First-principles data

r²SCAN+U run on BCa6H3Mn8Na2O45Si15 in #1, neutral V_{Si} finished: net magnetic moment of the vacancy supercell relative to the pristine supercell = 2 μB
hybrid DFT (HSE06) run on Bi9La3N4O28 in #25 finished: E_f = -1.35 eV per atom
r²SCANh run on In14Ga13Sn2P27 in Pm finished: atomic volume = 23.3 A^3/atom
r²SCAN, with faces that a learned potential relaxed and DFT didn't run on KO5PdRbTe in #59 finished: energy of formation of a 5 nm nanocrystal based on surface slabs optimised with an ML potential instead of DFT = -1.233 eV per atom
r²SCAN+rVV10 run on ordered SrGe0.5Si0.5 in #38 finished: atomic volume = 27.9 A^3/atom
DFT (r2SCAN) run on Mo2N6W3 in #193 finished: bulk modulus B = 318 GPa
the study of a defect in HSE06 (with r²SCAN's lattice and size correction) run on GaNdO4Sr in #39, Hf_{Ga} (remark: 4f levels left out) finished: donor level below the CBM (HSE06) = 0.09 eV, acceptor transition level of the defect above the valence band maximum (HSE06) = 5.30 eV, depth of the deepest CTL from the closest band edge (HSE06 hybrid functional) = 0.09 eV
DFT (r2SCAN) run on Cu3Ge in #139 finished: E_f = 0.03 eV per atom